formula & system & functional & remark & result \\
\hline
non-crystalline In-Ga oxide of metal composition In:Ga = 1:5 & Ga atom (bonded to 4 O at 1.82 to 1.87 Å) (the lower in coupling of 2 such), defect-free quenched configuration #3 & LAK on r²SCAN geometries & such values missed their lab check; a learned potential made the glass; the sign means little, as η is near 1 & ⁷¹Ga quadrupole coupling constant (C_Q) -15.3 MHz \\
amorphous In-Ga oxide (In:Ga = 1:2) & Ga atom (bonded to 4 O; 3.62 Å from the defect) at an O vacancy (charge +2; the missing O was bonded to 3 Ga; nearest metals Ga at 1.9 Å, Ga at 2.2 Å, Ga at 2.6 Å, In at 2.8 Å and Ga at 3.1 Å) & HSE06 on r²SCAN geometries & such values missed their lab check; a learned potential made the glass; includes a lasting rearrangement of the glass & ⁷¹Ga quadrupole coupling constant (C_Q) 12.8 MHz \\
amorphous In-Ga-Zn oxide (In:Ga:Zn = 2:3:1) & Ga atom (bonded to 4 O at 1.82 to 1.86 Å), defect-free, quenched sample 4 & r²SCAN with semicore states & such values missed their lab check; a learned potential made the glass & ⁷¹Ga quadrupole coupling constant (C_Q) -5.0 MHz \\
non-crystalline Ga-Zn oxide of metal composition Ga:Zn = 1:1 & Ga atom (neighbours O at 1.80, 1.87 and 1.94 Å; H at 1.61 Å; nearest metal Ga at 3.19 Å; 1.61 Å from the defect) at an O vacancy holding two H (charge +2; as one H on metal and a hydroxyl; the missing O was bonded to 2 Ga and 1 Zn; nearest metals Ga at 1.8 Å, Zn at 2.2 Å, Ga at 2.9 Å, Zn at 3.1 Å and Ga at 3.2 Å) & HSE06 on r²SCAN geometries & such values missed their lab check; a learned potential made the glass & ⁷¹Ga quadrupole coupling constant (C_Q) 16.1 MHz; EFG asymmetry parameter η 0.81 \\
non-crystalline Ga-Zn oxide of metal composition Ga:Zn = 5:1 & Ga atom (bonded to 4 O; 3.41 Å from the defect) at an O vacancy with one H 2.9 Å away (charge -1; as H on metal; the missing O was bonded to 3 Ga; the metals nearest to the vacant site are Ga at 1.5 Å, Ga at 1.6 Å, Ga at 2.1 Å, Ga at 3.1 Å and Ga at 3.5 Å) & r²SCAN & such values missed their lab check; a learned potential made the glass; metals trap two of the electrons; the sign means little, as η is near 1 & ⁷¹Ga quadrupole coupling constant (C_Q) 19.6 MHz; EFG asymmetry parameter η 0.94 \\
non-crystalline Ga-Zn oxide of metal composition Ga:Zn = 1:5 & Ga atom (bonded to 4 O; 3.76 Å from the defect) at an O vacancy with one H 2.5 Å away (charge -1; as H on metal; the missing O was bonded to 1 Ga and 3 Zn; the metals nearest to the vacant site are Ga at 1.6 Å, Zn at 1.6 Å, Zn at 1.7 Å, Zn at 2.5 Å and Ga at 3.2 Å) & r²SCAN & such values missed their lab check; a learned potential made the glass; metals trap two of the electrons, and in HSE06 such forms are almost never as stable as charge +1 & ⁷¹Ga quadrupole coupling constant (C_Q) -11.8 MHz; EFG asymmetry parameter η 0.76 \\
amorphous In-Ga-Zn-O (In:Ga:Zn = 1:4:1) & Ga atom (bonded to 5 O; 3.48 Å from the defect) at an O vacancy holding one H (charge +1; as H on metal; the missing O was bonded to 3 Ga and 1 Zn; nearest metals Ga at 1.8 Å, Ga at 2.0 Å, Ga at 2.4 Å, Zn at 2.6 Å and Ga at 3.6 Å) & r²SCAN & such values missed their lab check; a learned potential made the glass & ⁷¹Ga quadrupole coupling constant (C_Q) 15.3 MHz; EFG asymmetry parameter η 0.87 \\
amorphous Ga-Zn oxide (Ga:Zn = 1:2) & Ga atom (bonded to 4 O; 3.35 Å from the defect) at interstitial H (charge -1; as H on metal; nearest metals Zn at 1.7 Å, Ga at 1.7 Å, Ga at 2.7 Å, Zn at 2.8 Å and Zn at 3.1 Å) & r²SCAN & such values missed their lab check; a learned potential made the glass; usually not the lowest form at this charge & ⁷¹Ga quadrupole coupling constant (C_Q) -16.1 MHz; EFG asymmetry parameter η 0.66 \\